DFT results

| compound | symmetry | case | theory | remark | E_vac − E_F [eV] |
|---|---|---|---|---|---|
| Ti5MnPt6 (001) | Immm, orthorhombic | 11.8 Å thick film | r²SCAN+rVV10 | doubtful | 4.47 |
| Y3Ru2Ge4 (010) | C2/m, monoclinic | 6.4 Å thick film | hybrid DFT (HSE06) | - | 3.92 |
| Zr3Ru2NiGa3 (10-10) | P-62m, hexagonal | 12.3 Å thick film | DFT (r2SCAN) | - | 3.98 |
| V8Cr | I4/mmm | (101) surface, 5.6 Å film | HISS | - | 3.59 |
| Co4NiAl3 (11-20) | R3m, rhombohedral | 5.2 Å thick film | DFT (r2SCAN) | doubtful | 4.28 |
| Hf2TiSe2Te4 | C2/m, monoclinic | nanosheet, layer number N = 1 | r²SCAN+D3(BJ) | - | 5.01 |
| Ni4Si (110) | I4/m, tetragonal | 11.5 Å thick film | HSEsol | - | 4.56 |
| LiLaAg2P2 (10-10) | P-3m1, trigonal | 3.7 Å thick film | DFT (PBEsol) | doubtful | 4.02 |
| Co | - | thin (0001)-oriented layer, ca. 10 Å thick, outermost cobalt exchanged for iron | MS1 | - | 5.10 |
| LaScC (010) | Pmmn, orthorhombic | 4.6 Å thick film | DFT (r2SCAN) | - | 2.34 |
| Co4NiCu (11-20) | P3m1, trigonal | 3.7 Å thick film | DFT (PBEsol) | - | 4.57 |
| Sc4RhPd2Ag | R-3m | (10-10) surface, 4.0 Å film | r²SCAN+D3(BJ) | - | 3.20 |